Relaxed structures from a DFT study of an In vacancy near the interface of Al2O3 on In0.5Ga0.5As(110)

They can include metastable forms and reference structures, such as a clean host or a free molecule. Learned potentials proposed many of the starting structures, and made any amorphous part.

A periodic cell (Al60As54Ga30H4In23O90, net moment 1 μB), relaxed in r2SCAN:
261
Lattice="11.849 0 0 0 12.4576 0 0.4713 -0.3127 30.4117" pbc="T T T"
As 7.375 8.29 0.134
As 1.548 8.205 0.247
As 7.814 4.194 0.421
As 1.564 12.396 0.381
Ga 9.128 2.014 0.739
Ga 8.941 10.058 0.717
Ga 2.736 6.091 0.839
Ga 8.925 6.517 0.754
As 7.811 12.339 0.808
Ga 2.67 10.263 0.903
Ga 2.529 1.901 1.439
As 1.24 4.006 2.022
H 8.637 12.342 2.078
In 6.089 8.237 2.422
In 6.142 4.139 2.484
As 10.492 5.951 2.515
In 0.129 8.099 2.49
In 11.882 12.393 2.547
As 10.655 2.256 2.629
As 4.484 6.162 2.554
As 4.398 10.23 2.615
As 4.576 2.025 2.7
As 10.422 10.215 2.659
In 5.931 12.301 2.687
As 1.826 4.06 4.429
Ga 9.055 6.204 4.506
Ga 9.048 2.037 4.559
As 7.677 4.111 4.606
Ga 3.178 6.17 4.635
As 1.736 8.191 4.589
As 7.617 8.234 4.57
As 1.735 12.383 4.605
Ga 3.176 1.977 4.745
Ga 3.057 10.284 4.695
Ga 8.987 10.291 4.666
As 7.654 12.392 4.668
In 11.921 4.083 6.5
As 10.353 6.168 6.64
In 0.137 -0.067 6.679
As 10.364 1.988 6.668
In 6.092 4.081 6.691
As 4.474 6.139 6.717
In 0.132 8.213 6.659
In 6.057 8.225 6.671
As 4.468 10.309 6.713
As 10.392 10.303 6.696
As 4.491 2.003 6.803
In 6.082 12.379 6.763
As 1.679 4.087 8.642
Ga 3.061 6.154 8.741
As 1.714 8.239 8.747
As 7.673 8.228 8.743
As 1.716 -0.067 8.772
As 7.678 -0.065 8.827
Ga 3.058 2.024 8.817
Ga 9.036 2.015 8.775
As 7.668 4.08 8.787
Ga 9.038 6.153 8.757
Ga 3.084 10.314 8.755
Ga 9.033 10.312 8.759
In 11.989 4.081 10.8
As 4.454 6.147 10.781
In 6.06 8.215 10.813
In 11.981 8.245 10.842
As 4.489 10.31 10.775
As 10.367 10.316 10.83
In 11.974 -0.062 10.855
In 6.04 -0.04 10.885
As 4.432 2.022 10.887
As 10.376 2.019 10.863
In 6.057 4.079 10.865
As 10.386 6.157 10.851
Ga 3.113 6.163 12.841
Ga 3.167 10.315 12.842
Ga 8.911 10.346 12.829
As 1.765 -0.094 12.911
Ga 8.987 2.029 12.937
As 1.759 4.087 12.893
Ga 9.002 6.162 12.924
As 7.615 8.219 12.925
As 1.765 8.25 12.888
As 7.59 -0.014 12.992
Ga 3.112 2.002 12.996
As 7.608 4.104 12.987
In 11.856 -0.116 14.848
As 10.265 10.289 14.838
As 10.461 2.048 14.94
In 11.946 8.323 14.918
As 4.575 10.389 14.861
In 12.048 4.103 14.999
As 4.376 6.161 14.958
As 10.432 6.17 14.967
In 6.004 8.212 15.017
As 4.449 1.996 15.138
In 5.999 4.083 15.098
In 6.235 -0.007 15.291
Ga 2.614 6.466 16.672
Ga 3.017 10.316 16.723
As 1.606 -0.085 16.913
Ga 8.929 10.278 16.908
Ga 2.799 2.035 17.001
As 7.916 3.853 16.958
Ga 9.018 6.042 16.982
As 7.573 8.079 17.149
As 1.376 8.49 17.131
Ga 9.569 1.805 17.25
As 1.497 4.266 17.297
As 7.817 -0.005 17.423
H 3.973 10.431 17.979
H 7.171 3.976 18.271
O 3.591 6.644 18.311
O 10.337 9.985 18.273
O 10.798 2.805 18.422
O 9.975 5.546 18.83
O 3.403 1.451 18.886
O 10.459 0.471 19.038
Al 11.325 4.419 19.049
O 4.989 4.066 19.126
Al 10.991 11.34 19.19
Al 2.106 0.142 19.274
Al 3.797 5.285 19.384
Al 3.866 7.85 19.564
Al 7.045 8.447 19.598
O 5.168 9.029 19.567
Al 9.746 9.103 19.713
O 8.054 9.876 19.673
O 0.798 11.177 19.724
Al 11.155 1.815 19.941
O 8.767 7.663 19.853
Al 4.029 2.682 19.978
O 6.271 11.564 20.059
O 2.787 4.085 20.224
Al 9.005 6.03 20.229
O 3.206 11.286 20.247
O 1.101 1.363 20.254
O 2.306 8.372 20.345
Al 4.86 10.613 20.324
O 5.938 2.297 20.408
Al 6.25 4.014 20.385
O 0.728 5.713 20.42
O 7.352 5.388 20.517
O 4.525 6.5 20.509
Al 1.894 10.113 20.536
O 10.927 3.608 20.708
O 11.289 8.538 20.666
Al 6.317 0.672 20.753
O 10.076 10.74 20.755
Al 8.11 11.2 20.755
Al 0.798 7.4 20.901
O 8.047 0.527 21.104
O 6.704 7.949 21.375
Al 1.676 4.624 21.489
Al 5.942 6.325 21.59
O 10.663 1.202 21.68
O 3.551 2.14 21.663
Al 1.858 1.786 21.777
O 5.46 4.502 21.914
O 9.825 5.942 21.854
Al 11.181 9.952 21.968
O 5.249 0.408 22.076
O 4.98 10.182 22.099
Al 9.005 1.416 22.229
Al 10.204 4.207 22.217
O 1.192 9.965 22.152
O 7.764 10.485 22.387
O 1.14 3.204 22.505
Al 6.463 9.253 22.536
O 8.734 3.153 22.602
O 2.632 5.438 22.728
O 0.574 7.087 22.72
Al 11.463 0.425 23.044
O 1.413 0.509 22.952
Al 4.823 1.967 22.989
Al 10.627 7.158 22.99
O 5.202 6.603 23.159
O 10.419 8.885 23.175
Al 4.758 11.603 23.237
Al 4.341 5.031 23.341
O 11.038 11.245 23.292
O 8.934 0.441 23.709
O 11.13 4.404 23.694
Al 1.969 9.661 23.715
O 2.897 8.179 23.83
O 6.448 1.963 23.894
Al 1.969 6.619 23.922
Al 7.958 11.383 23.942
O 4.271 3.412 24.034
Al 7.581 3.309 24.115
O 3.211 10.892 24.135
O 4.076 0.739 24.15
O 6.152 8.74 24.174
O 6.259 11.688 24.191
O 11.177 1.567 24.35
Al 0.454 3.003 24.265
Al 4.54 7.656 24.396
Al 2.336 0.581 24.48
O 10.122 6.72 24.617
Al 10.72 10.042 24.595
O 6.88 4.748 24.677
O 3.625 6.027 24.917
O 0.698 9.676 24.907
O 2.048 2.255 24.971
O 8.869 10.279 24.956
Al 9.504 1.285 25.226
Al 11.226 5.351 25.244
Al 6.01 0.661 25.287
O 8.821 2.93 25.34
O 0.919 6.383 25.407
Al 3.703 2.786 25.57
O 12.057 3.842 25.826
Al 6.565 8.525 25.896
O 2.054 -0.18 26.036
O 7.73 0.475 25.971
Al 3.33 11.047 25.972
O 7.533 7.023 26.071
O 4.83 8.186 26.114
Al 9.285 7.047 26.163
O 5.009 1.798 26.34
Al 6.847 5.328 26.307
O 4.94 11.48 26.308
O 10.786 10.337 26.369
O 3.004 3.995 26.725
Al 3.8 5.62 26.652
O 10.228 5.669 26.763
O 2.529 9.724 26.816
Al 0.663 9.95 26.767
Al 8.995 10.118 26.788
O 10.123 1.446 26.861
O 7.145 9.836 26.923
Al 9 3.062 27.147
O 5.385 5.48 27.136
Al 1.318 3.668 27.164
Al 1.19 6.8 27.167
O 9.466 8.389 27.284
O 2.909 6.968 27.442
O 7.755 4.325 27.477
Al 3.744 8.576 27.5
O 12.168 8.276 27.583
Al 7.92 0.348 27.742
Al 5.76 10.745 27.698
Al 1.766 0.342 27.813
O 0.973 2.031 27.869
O 0.773 5.221 27.981
O 0.522 11.472 27.965
O 9.092 11.486 27.98
Al 4.954 1.23 28.107
Al 11.092 1.87 28.247
O 6.282 -0.11 28.309
O 3.392 0.546 28.258
O 8.063 2.001 28.265
O 10.411 3.519 28.322
Al 10.862 5.219 28.361
O 4.746 9.579 28.472
Al 10.681 8.264 28.627
Al 10.743 11.501 28.798
Al 6.975 3.33 28.852
O 5.44 2.617 28.986
O 10.543 6.623 29.346
O 10.739 0.719 29.498
O 10.609 9.827 29.488
H 3.522 4.926 29.973

A periodic cell (Al60As54Ga30H4In23O90, charge +1), relaxed in r2SCAN:
261
Lattice="11.849 0 0 0 12.4576 0 0.4713 -0.3127 30.4117" pbc="T T T"
As 1.578 8.293 0.186
As 7.351 8.301 0.172
As 1.594 0 0.351
As 7.735 4.167 0.442
Ga 9.042 1.961 0.591
As 1.211 4.138 0.584
Ga 2.815 6.151 0.598
Ga 8.852 6.449 0.604
Ga 8.91 10.093 0.719
Ga 2.731 10.334 0.862
As 7.699 12.366 0.889
Ga 2.562 2.106 1.136
H 8.512 12.385 2.166
In 0.252 8.217 2.429
In 6.052 4.149 2.547
As 10.404 6.145 2.523
As 4.403 6.203 2.538
In 6.079 8.263 2.469
As 10.464 2.131 2.608
As 4.427 10.319 2.623
As 10.418 10.263 2.648
In 0.169 12.391 2.563
In 5.748 0.089 2.798
As 0.045 4.17 2.757
As 4.236 2.238 2.9
As 7.657 4.091 4.623
As 7.663 8.188 4.586
As 1.691 8.307 4.635
As 7.602 -0.045 4.688
Ga 9.017 2.019 4.701
Ga 9.09 6.128 4.683
Ga 3.427 6.634 4.685
Ga 8.973 10.297 4.671
Ga 3.091 10.369 4.707
As 1.7 12.403 4.697
Ga 2.726 2.212 5.038
In 0.6 3.749 6.298
As 10.615 5.885 6.609
As 10.442 2.009 6.707
In 6.081 4.034 6.724
In 11.936 8.134 6.725
In 6.113 8.231 6.718
As 10.353 10.231 6.712
As 4.487 10.299 6.729
In 6.056 -0.059 6.811
As 4.437 2.003 6.831
As 4.487 6.134 6.774
In 11.928 12.31 6.75
As 1.707 4.059 8.727
Ga 9.161 6.035 8.715
As 7.752 8.131 8.75
As 1.735 -0.069 8.792
As 7.689 -0.087 8.84
Ga 9.067 1.989 8.801
As 7.684 4.043 8.796
Ga 3.039 6.14 8.809
As 1.717 8.233 8.767
Ga 3.09 10.309 8.779
Ga 9.019 10.267 8.787
Ga 3.107 2.029 8.912
As 4.478 6.121 10.804
In 6.104 8.166 10.821
As 4.525 10.267 10.772
As 10.376 10.295 10.839
In 6.07 -0.077 10.92
In 11.996 -0.09 10.879
As 10.389 1.986 10.891
In 11.999 4.046 10.857
In 6.081 4.053 10.896
As 10.41 6.123 10.862
In 11.986 8.222 10.871
As 4.475 1.983 10.955
Ga 3.191 10.284 12.845
Ga 8.928 10.323 12.848
As 1.787 -0.125 12.928
As 1.78 4.056 12.929
Ga 3.128 6.135 12.866
Ga 9.014 6.139 12.941
As 1.782 8.224 12.902
As 7.634 8.197 12.938
As 7.611 -0.043 13.02
Ga 3.131 1.974 13.044
Ga 9 2.002 12.97
As 7.627 4.082 13.01
As 10.279 10.267 14.85
In 11.869 -0.139 14.861
In 11.959 8.304 14.933
As 4.587 10.367 14.864
As 10.473 2.024 14.968
In 12.055 4.082 15.025
As 4.391 6.142 14.974
As 10.444 6.152 14.979
In 6.014 8.193 15.028
In 6.016 4.066 15.126
As 4.464 1.98 15.171
In 6.237 -0.029 15.308
Ga 2.622 6.457 16.68
Ga 3.032 10.314 16.731
As 1.616 -0.093 16.919
Ga 8.925 10.26 16.91
Ga 2.801 2.032 17.021
As 7.931 3.829 16.977
Ga 9.021 6.024 16.994
As 1.391 8.488 17.14
As 7.576 8.062 17.156
Ga 9.596 1.762 17.294
As 1.505 4.263 17.313
As 7.816 -0.029 17.431
H 4.001 10.445 17.975
H 7.167 3.974 18.278
O 3.59 6.64 18.32
O 10.327 9.984 18.279
O 10.815 2.816 18.437
O 9.972 5.547 18.839
O 3.395 1.446 18.901
O 10.456 0.485 19.023
O 4.978 4.061 19.134
Al 11.331 4.432 19.073
Al 10.973 11.344 19.193
Al 2.095 0.138 19.284
Al 3.787 5.281 19.392
Al 3.851 7.844 19.575
Al 7.03 8.441 19.602
O 5.154 9.022 19.572
Al 9.728 9.102 19.715
O 8.036 9.872 19.677
O 0.778 11.181 19.73
O 8.751 7.66 19.859
Al 11.153 1.823 19.951
Al 4.017 2.681 19.989
O 6.253 11.563 20.064
O 2.772 4.083 20.232
Al 8.989 6.027 20.233
O 3.187 11.278 20.247
O 1.092 1.362 20.264
Al 4.843 10.608 20.32
O 5.923 2.296 20.424
Al 6.238 4.012 20.394
O 0.703 5.704 20.414
O 2.285 8.366 20.351
O 7.339 5.386 20.524
O 4.507 6.495 20.524
Al 1.872 10.109 20.537
O 10.918 3.607 20.724
O 11.267 8.539 20.67
Al 6.298 0.67 20.761
O 10.056 10.748 20.756
Al 8.088 11.198 20.755
Al 0.774 7.396 20.895
O 8.03 0.524 21.107
O 6.689 7.945 21.381
Al 1.656 4.62 21.491
Al 5.928 6.322 21.6
O 10.649 1.196 21.683
O 3.536 2.144 21.675
Al 1.845 1.788 21.785
O 5.446 4.5 21.923
O 9.807 5.941 21.859
Al 11.159 9.958 21.971
O 5.23 0.408 22.086
O 4.962 10.181 22.099
Al 8.991 1.412 22.23
Al 10.185 4.208 22.224
O 1.168 9.971 22.154
O 7.743 10.485 22.39
O 1.125 3.204 22.516
Al 6.442 9.251 22.536
O 8.72 3.148 22.606
O 2.612 5.441 22.725
O 0.551 7.085 22.712
O 1.399 0.511 22.961
Al 4.808 1.972 22.994
Al 10.605 7.163 22.987
Al 11.451 0.426 23.051
O 5.183 6.603 23.168
O 10.399 8.89 23.181
Al 4.742 11.598 23.237
Al 4.318 5.033 23.34
O 11.016 11.249 23.299
O 8.912 0.444 23.717
O 11.11 4.401 23.701
Al 1.943 9.667 23.715
O 2.871 8.185 23.83
O 6.429 1.968 23.9
Al 1.946 6.624 23.912
Al 7.935 11.385 23.942
O 4.256 3.419 24.043
Al 7.569 3.31 24.111
O 3.193 10.891 24.135
O 4.067 0.743 24.166
O 6.125 8.744 24.176
O 6.236 11.685 24.203
Al 0.437 3.007 24.274
O 11.161 1.567 24.361
Al 4.513 7.66 24.397
Al 2.324 0.59 24.484
O 10.098 6.724 24.615
Al 10.695 10.048 24.6
O 6.884 4.757 24.668
O 3.595 6.034 24.919
O 0.674 9.686 24.916
O 2.034 2.259 24.981
O 8.843 10.282 24.963
Al 9.489 1.289 25.228
Al 11.203 5.355 25.242
Al 5.984 0.672 25.28
O 8.801 2.931 25.349
O 0.89 6.397 25.392
Al 3.686 2.797 25.578
O 12.039 3.85 25.835
Al 6.538 8.531 25.894
O 2.032 -0.185 26.032
O 7.696 0.485 25.977
Al 3.306 11.039 25.965
O 7.509 7.03 26.074
O 4.803 8.197 26.121
Al 9.26 7.052 26.157
Al 6.828 5.334 26.294
O 4.907 11.48 26.325
O 4.992 1.806 26.352
O 10.756 10.341 26.383
O 2.987 4.002 26.739
Al 3.776 5.629 26.652
O 10.204 5.679 26.765
O 2.5 9.73 26.829
Al 0.638 9.958 26.768
Al 8.96 10.12 26.79
O 10.085 1.438 26.878
O 7.115 9.836 26.933
O 5.364 5.472 27.12
Al 1.167 6.82 27.137
Al 8.963 3.06 27.151
Al 1.303 3.676 27.174
O 9.433 8.39 27.292
O 2.882 6.98 27.439
O 7.717 4.324 27.48
Al 3.72 8.583 27.508
O 12.135 8.282 27.589
Al 7.884 0.353 27.739
Al 5.731 10.744 27.706
Al 1.739 0.349 27.789
O 0.942 2.021 27.835
O 0.756 5.252 27.955
O 0.487 11.49 27.968
O 9.051 11.488 27.991
Al 4.925 1.221 28.104
Al 11.076 1.887 28.242
O 6.252 -0.111 28.323
O 3.357 0.559 28.27
O 8.021 2.005 28.283
O 10.373 3.524 28.322
Al 10.862 5.214 28.346
O 4.716 9.584 28.497
Al 10.649 8.271 28.623
Al 6.914 3.339 28.834
Al 10.706 11.507 28.775
O 5.393 2.599 29.021
O 10.499 6.61 29.351
O 10.677 0.739 29.503
O 10.562 9.838 29.493
H 4.216 5.501 29.794

A periodic cell (Al60As54Ga30H4In23O90, charge +1), relaxed in r2SCAN:
261
Lattice="11.849 0 0 0 12.4576 0 0.4713 -0.3127 30.4117" pbc="T T T"
As 7.354 8.293 0.134
As 1.606 8.296 0.211
As 7.847 4.191 0.411
As 1.573 12.292 0.372
Ga 9.179 2.018 0.633
Ga 2.974 6.395 0.703
Ga 8.933 6.539 0.734
Ga 8.945 10.05 0.7
Ga 2.76 10.281 0.945
As 7.89 12.359 0.891
Ga 2.421 1.67 1.649
H 8.729 12.353 2.152
As 0.822 3.503 2.272
In 6.158 4.108 2.455
As 10.462 5.9 2.5
In 0.169 7.996 2.485
In 6.14 8.236 2.463
As 10.683 2.021 2.635
As 4.506 6.157 2.561
In 0.1 12.15 2.563
As 4.537 2.033 2.733
As 10.403 10.075 2.665
As 4.46 10.235 2.658
In 5.956 12.344 2.732
As 1.74 3.928 4.538
Ga 9.076 6.196 4.517
As 7.676 4.106 4.601
Ga 3.098 6.099 4.611
As 1.736 8.158 4.594
As 7.624 8.207 4.619
As 1.755 12.327 4.642
Ga 9.066 2.064 4.68
Ga 3.091 10.241 4.725
Ga 9.001 10.254 4.699
As 7.703 12.394 4.693
Ga 3.195 1.932 4.823
In 11.926 4.059 6.642
As 10.389 1.956 6.745
In 6.099 4.038 6.713
As 4.438 6.066 6.685
As 10.35 6.135 6.661
In 0.134 8.175 6.681
In 6.031 8.158 6.699
As 4.487 10.27 6.74
As 10.398 10.267 6.719
In 0.146 12.344 6.718
In 6.113 12.336 6.797
As 4.516 1.95 6.858
As 1.696 4.052 8.726
Ga 9.022 1.977 8.832
As 7.667 4.051 8.808
Ga 3.069 6.12 8.757
Ga 9.034 6.125 8.785
As 1.723 8.206 8.756
As 7.659 8.188 8.76
Ga 3.089 10.284 8.782
Ga 9.03 10.269 8.786
As 1.721 12.358 8.802
Ga 3.068 1.984 8.867
As 7.681 12.349 8.867
As 4.458 6.121 10.791
In 6.059 8.189 10.844
As 4.485 10.279 10.799
As 10.367 10.279 10.845
In 6.033 -0.073 10.922
In 11.967 -0.095 10.883
As 4.436 1.993 10.924
As 10.372 1.988 10.901
In 6.055 4.052 10.892
In 11.981 4.052 10.864
As 10.384 6.131 10.868
In 11.985 8.212 10.857
Ga 8.906 10.322 12.846
As 1.762 -0.117 12.93
As 1.76 4.064 12.932
Ga 3.111 6.14 12.856
Ga 8.993 6.138 12.943
As 1.762 8.224 12.901
As 7.612 8.198 12.946
Ga 3.158 10.291 12.866
As 7.585 -0.041 13.017
Ga 3.108 1.979 13.027
Ga 8.977 2.004 12.976
As 7.603 4.081 13.008
As 10.262 10.273 14.845
In 11.85 -0.132 14.864
In 11.928 8.298 14.92
As 4.56 10.368 14.884
As 10.456 2.029 14.969
In 12.039 4.087 15.03
As 4.374 6.146 14.968
As 10.419 6.148 14.976
In 5.997 8.198 15.036
In 6 4.072 15.128
As 4.448 1.985 15.154
In 6.218 -0.027 15.31
Ga 2.607 6.463 16.675
Ga 2.984 10.292 16.734
As 1.604 -0.088 16.919
Ga 8.921 10.269 16.911
Ga 2.794 2.036 17.009
As 7.92 3.834 16.977
Ga 9.008 6.03 16.995
As 1.343 8.469 17.134
As 7.57 8.071 17.158
Ga 9.584 1.767 17.291
As 1.5 4.266 17.312
As 7.806 -0.022 17.429
H 3.927 10.378 18.001
H 7.168 3.97 18.287
O 3.588 6.663 18.309
O 10.335 9.999 18.273
O 10.801 2.825 18.43
O 9.973 5.559 18.83
O 3.4 1.464 18.887
O 10.461 0.495 19.015
O 4.984 4.084 19.121
Al 11.327 4.438 19.056
Al 10.988 11.358 19.183
Al 2.104 0.156 19.278
Al 3.793 5.304 19.382
Al 3.865 7.869 19.56
Al 7.044 8.462 19.599
O 5.171 9.045 19.572
Al 9.743 9.121 19.713
O 8.052 9.891 19.675
O 0.792 11.197 19.728
Al 11.157 1.835 19.941
O 8.767 7.68 19.852
Al 4.028 2.7 19.974
O 6.267 11.58 20.061
O 2.784 4.103 20.225
Al 9.001 6.047 20.227
O 1.099 1.38 20.253
O 2.302 8.392 20.341
Al 4.858 10.627 20.326
O 3.204 11.305 20.251
O 5.934 2.315 20.402
Al 6.248 4.032 20.376
O 0.723 5.732 20.416
O 7.35 5.407 20.514
O 4.523 6.518 20.508
Al 1.891 10.132 20.535
Al 6.314 0.691 20.746
O 10.929 3.628 20.714
O 11.281 8.557 20.671
O 10.073 10.767 20.751
Al 8.104 11.22 20.752
Al 0.794 7.42 20.894
O 8.045 0.548 21.096
O 6.707 7.965 21.377
Al 1.672 4.645 21.485
Al 5.943 6.342 21.585
O 10.657 1.216 21.67
O 3.552 2.158 21.66
Al 1.86 1.809 21.771
O 5.461 4.518 21.911
O 9.82 5.963 21.852
Al 11.176 9.978 21.967
O 5.255 0.43 22.079
O 4.981 10.2 22.101
Al 9 1.437 22.222
Al 10.199 4.23 22.215
O 1.186 9.988 22.151
O 7.761 10.507 22.387
O 1.142 3.224 22.505
Al 6.464 9.27 22.533
O 8.731 3.174 22.603
O 2.629 5.459 22.724
O 0.571 7.11 22.715
O 1.414 0.532 22.947
Al 11.465 0.448 23.035
Al 4.824 1.991 22.983
Al 10.623 7.185 22.98
O 5.201 6.622 23.154
O 10.417 8.912 23.18
Al 4.761 11.623 23.232
Al 4.338 5.051 23.331
O 11.036 11.271 23.293
O 8.926 0.465 23.706
O 11.129 4.426 23.689
Al 1.964 9.683 23.709
O 2.893 8.202 23.828
O 6.444 1.988 23.899
Al 1.965 6.643 23.911
Al 7.952 11.406 23.94
O 4.269 3.435 24.03
Al 7.577 3.334 24.113
O 3.21 10.911 24.128
O 4.079 0.763 24.151
O 6.153 8.759 24.173
O 6.253 11.707 24.2
O 11.176 1.592 24.34
Al 0.453 3.028 24.257
Al 4.539 7.678 24.387
Al 2.339 0.607 24.469
O 10.117 6.742 24.608
Al 10.718 10.071 24.597
O 6.874 4.766 24.689
O 3.627 6.052 24.913
O 0.696 9.705 24.91
O 2.045 2.276 24.975
O 8.869 10.31 24.961
Al 9.508 1.311 25.211
Al 11.222 5.376 25.233
Al 6.004 0.691 25.281
O 8.82 2.952 25.338
O 0.917 6.407 25.399
Al 3.703 2.808 25.564
O 12.053 3.867 25.821
Al 6.56 8.549 25.895
O 2.059 -0.16 26.023
O 7.718 0.502 25.974
Al 3.328 11.058 25.956
O 7.527 7.045 26.076
Al 9.278 7.07 26.15
O 4.823 8.213 26.11
O 4.996 1.814 26.348
Al 6.84 5.351 26.316
O 4.928 11.495 26.322
O 10.784 10.363 26.38
Al 3.806 5.647 26.641
O 3.011 4.023 26.721
O 10.126 1.46 26.848
O 10.227 5.7 26.759
O 2.524 9.748 26.82
Al 0.663 9.974 26.762
Al 8.987 10.143 26.788
O 7.139 9.858 26.929
Al 8.997 3.078 27.139
Al 1.325 3.699 27.147
O 5.383 5.514 27.159
Al 1.192 6.823 27.151
O 9.459 8.411 27.277
O 2.909 6.989 27.444
O 7.75 4.337 27.48
Al 3.742 8.599 27.495
O 12.17 8.297 27.584
Al 7.902 0.363 27.737
Al 5.751 10.761 27.706
Al 1.769 0.376 27.768
O 0.979 2.06 27.852
O 0.776 5.247 27.974
O 0.52 11.518 27.963
O 9.083 11.51 27.992
Al 4.938 1.249 28.116
Al 11.102 1.9 28.214
O 6.271 -0.093 28.323
O 3.372 0.575 28.289
O 8.077 2.011 28.273
O 10.412 3.542 28.312
Al 10.866 5.243 28.348
O 4.744 9.588 28.485
Al 10.675 8.284 28.607
Al 6.981 3.335 28.844
Al 10.74 11.525 28.783
O 5.445 2.637 28.989
O 10.545 6.646 29.348
O 10.743 0.765 29.491
O 10.609 9.845 29.482
H 3.339 4.849 30.163
